Calculated properties

tetragonal AgAlHg$_{2}$S$_{4}$ (I$\bar{4}$2m); HSE06 hybrid DFT; theoretical least direct gap 1.57 eV; theoretical band gap with spin-orbit coupling 1.54 eV
Er2Si2O7 (C2/m); HSE06 hybrid DFT (remark: 4f levels left out); theoretical least direct gap 6.59 eV; theoretical band gap with spin-orbit coupling 6.59 eV
3R-copper aluminum dioxide; HSE06 hybrid DFT; theoretical least direct gap 3.98 eV
rhombohedral MgMnO$_{3}$ (R$\bar{3}$); HSE06 hybrid DFT; theoretical least direct gap 4.31 eV; density 4.41 g/cm³; energy above competing phases 3 meV/atom
NaCrSe2 (R-3m); HSE06 hybrid DFT; theoretical least direct gap 2.09 eV
rhombohedral B$_{6}$HfMgO$_{18}$Sr$_{6}$ (R$\bar{3}$); HSE06 hybrid DFT; theoretical least direct gap 6.76 eV
SiBr2Cl2 (P21/c); HSE06 hybrid DFT; theoretical least direct gap 5.95 eV; theoretical band gap with spin-orbit coupling 5.85 eV
NH4PbI3 (Pnma); HSE06 hybrid DFT; theoretical least direct gap 3.18 eV